First-principles data

* Cu$_2$CdSnSeS$_3$ in Cm: r²SCAN+D3(BJ)+SOC energy of mixing from Cu2CdSnSe4 and Cu2CdSnS4 in the I-42m structure 2.460 meV/atom